a Σ11(332) GB in copper was studied in PET-MAD (a learned potential), where its boundary energy γ equals 0.769 J m⁻² and its excess volume Vex equals 0.231 Å. the clean Σ5(210) Mo GB was studied in r2SCAN, where its boundary energy γ equals 2.241 J m⁻² and its excess volume Vex equals 0.272 Å.